DFT results

## GaAl3B2N6 [No. 8]
HSE results
calculated energy band gap: 5.32 eV

## Ga4AlP4As [No. 44], (100) facet, 7.8-Å-thick slab
GGA-PBEsol results
conduction band minimum below the vacuum level: 4.25 eV

## Pb2CGe [No. 160]
GGA-PBEsol results
a: 4.046 angstrom
c: 20.91 angstrom
mass density: 8.387 g/cm³
average nearest-neighbour interatomic distance: 2.411 angstrom
minimum distance between any two atoms: 2.280 angstrom

## Mg2InAl3O8 [No. 8]
r²SCAN results
electron effective mass m*: 0.35 m₀

## Na6ZnSn2 [No. 12], (010) facet, 8.1-Å-thick slab
GGA-PBEsol results
work function φ: 3.18 eV

## L12 LiAl3, (111) facet, 9.3-Å-thick slab
LDA (VWN) results
remark: doubtful
D(E) averaged from about 0.2 eV below to about 0.2 eV above E_F: 0.397 states/eV per atom

## 3R-NbS2, freestanding sheet, 2-layer stack
PBE+D3(BJ) results
cleaving energy: 0.58 J/m2

## MgSnSb2 [No. 160], Cu substitutional on Mg, 25% Cu doping
r²SCAN results
a: 4.546 angstrom
c: 22.37 angstrom
mean distance between the dopant and its 4 nearest neighbours: 2.551 angstrom
per-atom volume change ΔV/V_0: -4.156 %

## orthorhombic CrB, (001) facet, 8.7-Å-thick slab
rev-vdW-DF2 results
remark: doubtful: it includes the strain energy of another functional's geometry
specific surface energy: 4.28 J/m2

## Hf3SnS6Se2, freestanding sheet
SCAN results
remark: doubtful: it includes the strain energy of another functional's geometry
ΔE_mix vs. isostructural 2D Sn2S3Se and 2D Hf2S3Se: 39.89 meV atom⁻¹

## ordered GeS0.2Te0.8 [No. 8], (010) facet, 4.2-Å-thick slab
GGA-PBE results
specific surface energy: 0.17 J/m2

## WN [No. 186], (10-10) facet, 10.0-Å-thick slab
RPBE results
remark: doubtful: it includes the strain energy of another functional's geometry
specific surface energy: 0.58 J/m2